DFT results

Q: What does r2SCAN give for the (0001) surface of V2PdC (space group R-3m) (ending in Pd over V)?
A: The WF is 4.2 eV.